- B2 ScPt [Pm-3m], (221) surface: r2SCAN specific surface energy 1.43 J/m2
- V3C [Cmcm], (041) surface: r2SCAN specific surface energy 2.92 J/m2